Ga6AlCN6 (space group #20), long dopant–dopant distance; r²SCAN-L (remark: doubtful: the moment doesn't fit the electron count, so bands are partly filled on this k-mesh); total spin magnetic moment of the cell 1.397 Bohr magnetons; largest on-site spin moment 0.194 Bohr magnetons
Hf2SnS4Se2 (space group #8), atomically thin sheet, number of layers: 2; rev-vdW-DF2 (remark: doubtful); electron affinity 5.60 eV
Mo2SSe2Te (space group #8), atomically thin sheet, number of layers: 4; HISS; calculated minimum direct band gap 1.217 eV
Cs3Cl2Br (space group P-3m1), S substituting for Br, 1 in 4; EV93; total spin magnetic moment of the cell 1.008 Bohr magnetons; largest on-site spin moment 0.514 Bohr magnetons
Hf4S7Te (space group #6), Sb_Te, on 1 of 4 sublattice sites; rVV10; ΔE_sub 1.37 eV
Sc3ZrCo8 (space group #160), neutral V_Sc (next to 12 Co, 3 Sc and 1 Zr), cell size N_atoms = 36; DFT-r2SCAN; average outward displacement of the defect's nearest neighbors -0.057 angstrom; largest displacement magnitude among host-lattice atoms 0.426 angstrom
TiWCo3Al3 (space group #115), Hf_W, on 1 of 4 sublattice sites; DFT-r2SCAN; density of states within about 0.4 eV of the Fermi energy 0.615 states/eV per atom; spin polarization near the Fermi level -14.77 %; total spin magnetic moment of the cell 22.38 Bohr magnetons; largest on-site spin moment 1.738 Bohr magnetons
CsMo3Te3, (10-10) slab, t ≈ 9 Å, outermost Cs atoms replaced with K; DFT-HSE06 (remark: doubtful: the k-mesh, or the interpolation on it, may be too coarse); work function Φ 3.32 eV
Ti2WMoSe8 (space group #44); r²SCAN+D3(BJ); density of states within about 0.4 eV of the Fermi energy 0.272 states/eV per atom
Pt2AuZn7 (space group #156), (11-20)-oriented surface, film thickness 4.3 Å; vdW-DF3-opt1; work function Φ 4.51 eV
MgAuP (space group P3m1); DFT-PBEsol; lowest zone-center optical phonon frequency (negative if imaginary) 48.14 cm-1
β-RbCrCl3 (space group #12); DFT-HSE06 (remark: not the ground state; doubtful: the cells may differ in a second way, such as a distortion that only some of them made, so their differences needn't come from the stated change); calculated bandgap energy 3.02 eV